Calculated properties

Calculations on an In atom (bonded to 6 O; 2.68 Å from the defect) at interstitial H (charge +1; as a hydroxyl; nearest metals Ga at 2.5 Å, Ga at 2.5 Å, In at 2.7 Å, In at 2.7 Å and In at 3.0 Å) in a-InGaZnO4 cooled at a rate of 3 × 10¹² K/s with r²SCAN (remark: such values missed their lab check, which had only other elements; a learned potential made the glass; the sign means little, as η is near 1) yield a quadrupole coupling C_Q of ¹¹⁵In of 248 MHz and a field-gradient asymmetry η of 0.95.